Computed values

[r2SCAN meta-GGA] zirconium tin boride Zr5Sn3B [P63/mcm, hexagonal]: atomic volume = 20.5 Å^3/atom